Simulation summary

white tin (Sn), (1 1 0) face, 8.4 Å thick by PBE (remark: doubtful) -> density of states within about 0.2 eV of the Fermi level 0.654 states/eV per atom
(0 1 0) TiRuO$_{4}$ surface (#65), 13.3 Å thick by PBE -> density of states within about 0.2 eV of the Fermi level 0.500 states/eV per atom, spin polarisation near the Fermi level -20.65 %, largest spin moment on one atom 0.934 μB
Cu3Sn (P63/mmc), (10-10) surface, 9.7 Å film by PBEsol -> density of states within about 0.2 eV of the Fermi level 0.382 states/eV per atom
Ga2GeTe (R3m), (11-20) surface, 6.2 Å film by LDA (remark: doubtful) -> density of states within about 0.2 eV of the Fermi level 0.150 states/eV per atom
(11$\bar{2}$0) Hf$_{2}$Zr$_{2}$N$_{3}$ surface (#160), 4.8 Å thick by r2SCAN+rVV10 -> density of states within about 0.2 eV of the Fermi level 0.633 states/eV per atom
(1 1 0) fluorite-type PtAl$_{2}$ surface (#225), 12.5 Å thick by PBE -> density of states within about 0.2 eV of the Fermi level 0.427 states/eV per atom
(0 1 0) orthorhombic Cu$_{2}$GeSe$_{3}$ surface (#44), 11.9 Å thick by LDA (remark: doubtful) -> density of states within about 0.2 eV of the Fermi level 0.159 states/eV per atom
Pb3Si2C (I-4m2) by r2SCAN+rVV10 -> density of states within about 0.2 eV of the Fermi level 0.189 states/eV per atom
hcp Ru (P63/mmc), (10-10) surface, 11.8 Å film by PBE -> density of states within about 0.2 eV of the Fermi level 1.207 states/eV per atom
LaCoO3 (R-3c), (11-20) surface, 10.8 Å film by PBEsol (remark: doubtful) -> density of states within about 0.2 eV of the Fermi level 0.636 states/eV per atom
(1 1 0) CoTi surface (#221), 4.2 Å thick by PBEsol (remark: doubtful) -> density of states within about 0.2 eV of the Fermi level 0.952 states/eV per atom
Y3Al2 (P42/mnm), (100) surface, 16.5 Å film by PBE -> density of states within about 0.2 eV of the Fermi level 1.143 states/eV per atom
(0001) 4H-Cu surface (#194), 6.3 Å thick by PBE (remark: doubtful) -> density of states within about 0.2 eV of the Fermi level 0.357 states/eV per atom
Si2CGe (P63mc) by optB88-vdW -> density of states within about 0.2 eV of the Fermi level 0.165 states/eV per atom
TaMo$_{3}$N$_{4}$ (#12) by PBEsol -> density of states within about 0.2 eV of the Fermi level 0.464 states/eV per atom
SnGe (F-43m) by PBE (remark: doubtful) -> density of states within about 0.2 eV of the Fermi level 0.038 states/eV per atom
Na$_{2}$Au (#140) by r2SCAN+SOC -> density of states within about 0.2 eV of the Fermi level 0.276 states/eV per atom
(1 1 0) Hf$_{3}$C$_{2}$N surface (#139), 4.6 Å thick by PBEsol -> density of states within about 0.2 eV of the Fermi level 0.260 states/eV per atom
(0 0 1) Ta$_{4}$InTe$_{4}$Se$_{4}$ surface (#216), 16.8 Å thick by PBEsol -> density of states within about 0.2 eV of the Fermi level 0.415 states/eV per atom
(3 1 1) face-centered cubic Mg surface, 9.5 Å thick by PBEsol+D3(BJ) -> density of states within about 0.2 eV of the Fermi level 0.527 states/eV per atom
(1 0 1) PtCuAl$_{4}$ surface (#123), 13.4 Å thick by PBE -> density of states within about 0.2 eV of the Fermi level 0.397 states/eV per atom
1T-Nb$_{2}$CS$_{2}$, sheet, thickness 1 layer by LDA -> density of states within about 0.2 eV of the Fermi level 0.283 states/eV per atom
HfTiSe2Te2 (P2/m), sheet, 1 layer by LDA -> density of states within about 0.2 eV of the Fermi level 0.297 states/eV per atom
Hf2TiC3 (P-3m1) by PBE -> density of states within about 0.2 eV of the Fermi level 0.146 states/eV per atom, shear modulus (Hill average) 177.0 GPa, Young's modulus (Hill average) 426.1 GPa, elastic constant C11 472.3 GPa, elastic constant C12 120.0 GPa, elastic constant C13 128.1 GPa
(0 1 0) Ba$_{2}$CuO$_{3}$ surface (#71), 6.2 Å thick by PBEsol -> density of states within about 0.2 eV of the Fermi level 0.325 states/eV per atom
TiGeSb (P4/nmm) by PBE -> density of states within about 0.2 eV of the Fermi level 0.446 states/eV per atom
FeVSi$_{2}$ (#4) by PBE -> density of states within about 0.2 eV of the Fermi level 0.821 states/eV per atom
(11$\bar{2}$0) CoNiSi$_{4}$ surface (#166), 7.5 Å thick by LDA -> density of states within about 0.2 eV of the Fermi level 0.383 states/eV per atom
CaSb$_{2}$, (010) film, ≈9 Å thick, Ca → Eu substitution at the outermost Ca sites by r2SCAN -> density of states within about 0.2 eV of the Fermi level 0.565 states/eV per atom, spin polarisation near the Fermi level 23.00 %, largest spin moment on one atom 6.824 μB
(1 1 0) TiMoSi$_{4}$ surface (#22), 4.0 Å thick by LDA -> density of states within about 0.2 eV of the Fermi level 0.630 states/eV per atom
(10$\bar{1}$0) CrMn$_{3}$Te$_{4}$ surface (#164), 10.7 Å thick by PBEsol (remark: not the ground state; doubtful) -> density of states within about 0.2 eV of the Fermi level 0.720 states/eV per atom, spin polarisation near the Fermi level -3.19 %
(0001) LiAg$_{2}$ surface (#164), 13.7 Å thick by rSCAN -> density of states within about 0.2 eV of the Fermi level 0.285 states/eV per atom